HSE06-D3(BJ)//r2SCAN+rVV10 run on a-Ta₂O₅ slab with 4.7 surface OH per nm², reaction SiMe2(NMe2)2 → SiMe2(NMe2)* + NMe2* (SiMe2(NMe2)2 = bis(dimethylamino)dimethylsilane), A = 1.27 nm² per cell (remark: r2SCAN+rVV10 missed its lab check on barriers; one patch of a glass that a learned potential made; the slab has a lower form) finished: activation barrier (from the adsorbed state) = 1.02 eV, transition-state energy (relative to the separated reactants) = -0.47 eV
rev-vdW-DF2//r2SCAN+rVV10 run on a-Si₃N₄ surface bearing 4.3 NH₂ groups and 4.3 NH groups per nm², reaction [C2H3O2]* + Mo(PhEt)2 → [C2H3O2]Mo(PhEt)* + PhEt (Mo(PhEt)2 = bis(ethylbenzene)molybdenum) at a full inhibitor layer of acetic acid (bound by AcOH + NH2* → C2H3O2* + NH3; 4.3 per nm²), A = 1.16 nm² per cell (remark: not checked against measurements; crowded by its periodic images; from a constrained structure, not a true saddle; its edge-sharing tetrahedra may be unusually reactive; one patch of a glass that a learned potential made; the slab has a lower form; the top may be a constrained point on the way into the layer) finished: activation barrier (from the adsorbed state) = 2.35 eV
RPBE//r2SCAN+rVV10 run on otherwise adsorbate-free Si(001)-(2×1), reaction Br* + H* → HBr(g) (recombinative desorption) at the two atoms of one dimer (Si-Br and Ge-H), A = 2.36 nm² per surface cell (remark: r2SCAN+rVV10 missed its lab check on barriers; a lower path may exist; no saddle was found) finished: activation barrier = 1.87 eV
HSE06-D3(BJ)//r2SCAN+rVV10 with a ωB97M-V cluster correction run on α-cristobalite SiO₂(101) surface with 4.9 single silanols/nm², etch step (*O)3Si(CH3) + HCl(g) → (*O)3SiCl + CH4(g) (HCl replacing CH3), simulation cell of 1.63 nm² (remark: r2SCAN+rVV10 missed its lab check on barriers) finished: activation barrier (from the adsorbed state) = 2.13 eV, transition-state energy (relative to the separated reactants) = 1.73 eV, reverse barrier (from the adsorbed products) = 2.73 eV
HSE06-D3(BJ)//r2SCAN+rVV10 run on Cl-covered Si(001)-2×1, strained by −3.0% in its plane, reaction SiCl2(g) + Cl* → SiCl3* (insertion in a surface bond) at a surface Si atom, 2.22 nm² cell (remark: not checked against measurements) finished: activation barrier (from the adsorbed state) = 0.43 eV, transition-state energy (relative to the separated reactants) = 0.05 eV, reverse barrier = 1.56 eV, overall barrier (largest rise from any state to a later one) = 0.43 eV
rev-vdW-DF2//r2SCAN+rVV10 run on bare (111) face of copper, reaction MeSO3H → O3SMe* + H* (by O-H scission; MeSO3H = methanesulfonic acid), A = 0.88 nm² per cell (remark: r2SCAN+rVV10 missed its lab check on barriers) finished: activation barrier (from the adsorbed state) = 0.45 eV, transition-state energy (relative to the separated reactants) = -0.05 eV
rev-vdW-DF2//r2SCAN+rVV10 run on amorphous HfO2 with 6.7 OH per nm², carrying the product of O-H* + RuO4 → O-RuO3(OH)*, reaction RuO3(OH)* + H2 → (RuO3(OH)·H2)* (with its H-H bond parted), 1.19 nm² cell (remark: not checked against measurements; one patch of a glass that a learned potential made) finished: activation barrier (from the adsorbed state) = 0.19 eV, transition-state energy (relative to the separated reactants) = 0.08 eV, reaction energy (from the separated reactants to the adsorbed products) = -3.05 eV
optB88-vdW//r2SCAN+rVV10 run on clean (100) surface of TiN, reaction Ru(EtCp)2 → C14H17Ru* + H* (by C-H scission, on the surface's metal atoms; Ru(EtCp)2 = bis(ethylcyclopentadienyl)ruthenium) at a full inhibitor layer of trimethoxy(propyl)silane (bound by Si(nPr)(OMe)3 → SiC5H13O2* + CH3O*; 1.7 per nm²), A = 1.78 nm² per cell (remark: not checked against measurements; from a constrained structure, not a true saddle; its electronic state is in doubt; other bonds change too) finished: activation barrier (from the adsorbed state) = 2.32 eV